Within r2SCAN meta-GGA, triclinic Ba2B2O5 in P-1 (300 K) is found to have a median free path (heat carriers) of 13 nm, a median speed (heat carriers) of 2.4 km/s and a median lifetime (heat carriers) of 5.9 ps.

orthorhombic CaLaAl3O7 in Cmm2 (300 K) was studied in r2SCAN meta-GGA, where its median free path (heat carriers) equals 12 nm, its median speed (heat carriers) equals 3.2 km/s and its median lifetime (heat carriers) equals 3.1 ps.

Within r2SCAN meta-GGA, monoclinic Lu2GeO5 in P2_1/c (600 K) is found to have a median free path (heat carriers) of 18 nm, a median speed (heat carriers) of 2.6 km/s and a median lifetime (heat carriers) of 6.4 ps.

Within r2SCAN+rVV10, Ba2GaAsO in P21/m (at 300 K) is found to have a median free path (heat carriers) of 13 nm, a median speed (heat carriers) of 1.8 km/s and a median lifetime (heat carriers) of 6.3 ps.

Within r2SCAN meta-GGA, monoclinic Sr2In2O5 in C2/m (300 K) is found to have a median free path (heat carriers) of 39 nm, a median speed (heat carriers) of 3.1 km/s and a median lifetime (heat carriers) of 10 ps.

monoclinic Ca6Se5 in C2/m (300 K) was studied in r2SCAN+rVV10, where its median free path (heat carriers) equals 47 nm, its median speed (heat carriers) equals 2.5 km/s and its median lifetime (heat carriers) equals 17 ps.

orthorhombic AgInZrS4 in Imma (300 K) was studied in r2SCAN meta-GGA, where its median free path (heat carriers) equals 17 nm, its median speed (heat carriers) equals 2.0 km/s and its median lifetime (heat carriers) equals 8.5 ps.

ZnAu2O4 in I41/amd (at 600 K) was studied in r2SCAN meta-GGA, where its median free path (heat carriers) equals 13 nm, its median speed (heat carriers) equals 2.4 km/s and its median lifetime (heat carriers) equals 5.8 ps.

BiCrO3 in C2/c (at 600 K) was studied in r2SCAN+U, where its median free path (heat carriers) equals 13 nm, its median speed (heat carriers) equals 2.5 km/s and its median lifetime (heat carriers) equals 5.7 ps.

monoclinic KGdGeS4 in P2_1 (600 K) was studied in r2SCAN+rVV10, where its median free path (heat carriers) equals 8.1 nm, its median speed (heat carriers) equals 2.1 km/s and its median lifetime (heat carriers) equals 3.6 ps.

6H-perovskite Ba3ZnSb2O9 (300 K) was studied in r2SCAN meta-GGA, where its median free path (heat carriers) equals 4.3 nm, its median speed (heat carriers) equals 2.2 km/s and its median lifetime (heat carriers) equals 2.5 ps.

Within r2SCAN+rVV10, cubic Ca3AsCl3 in Pm-3m (600 K) is found to have a median free path (heat carriers) of 8.1 nm, a median speed (heat carriers) of 2.7 km/s and a median lifetime (heat carriers) of 2.9 ps.

Ca11Fe2N10 in Cm (at 300 K) was studied in r2SCAN meta-GGA, where its median free path (heat carriers) equals 19 nm, its median speed (heat carriers) equals 3.0 km/s and its median lifetime (heat carriers) equals 6.4 ps.

rhombohedral Ni2ScSbO6 in R3 (600 K) was studied in r2SCAN+U, where its median free path (heat carriers) equals 38 nm, its median speed (heat carriers) equals 3.7 km/s and its median lifetime (heat carriers) equals 8.0 ps.

orthorhombic Sr5Sn2P6 in Pbam (600 K) was studied in r2SCAN+rVV10, where its median free path (heat carriers) equals 16 nm, its median speed (heat carriers) equals 2.4 km/s and its median lifetime (heat carriers) equals 6.0 ps.

Within r2SCAN meta-GGA, tetragonal CuGa5Se8 in P-42m (300 K) is found to have a median free path (heat carriers) of 98 nm, a median speed (heat carriers) of 2.0 km/s and a median lifetime (heat carriers) of 43 ps.